Calculated properties

With PET-OMat-S (machine-learned potential), we obtain for Zr6VCrMn8 (space group I4/mmm) a lowest optical phonon at the zone centre (negative if imaginary) of 57.34 cm⁻¹.
Calculations on Ta5Nb3 (space group Im-3m) with PBEsol yield a lowest optical phonon at the zone centre (negative if imaginary) of 100.9 cm⁻¹.
With HSE06, we obtain for Mg<sub>2</sub>SnTe<sub>3</sub> (space group P-3m1, #164) a lowest optical phonon at the zone centre (negative if imaginary) of 52.77 cm⁻¹.
Calculations on KGeO<sub>2</sub>H (space group Cmcm, #63) with vdW-DF-cx yield a lowest optical phonon at the zone centre (negative if imaginary) of -103.1 cm⁻¹.